CCl3Cs4N (space group Aem2) / HSE06 hybrid DFT / computed direct band gap 6.20 eV